DFT results

orthorhombic zirconium tantalum silicide (ZrTaSi₄) in Amm2, #38 was studied in SevenNet-0 (machine-learned potential), where its E_f equals -0.5 eV atom⁻¹.

hexagonal lanthanum monotelluride (LaTe) in P6₃/mmc, #194 was studied in SCAN, where its mean density of states in a window of roughly ±0.2 eV centred on E_F equals 0.643 states/eV per atom.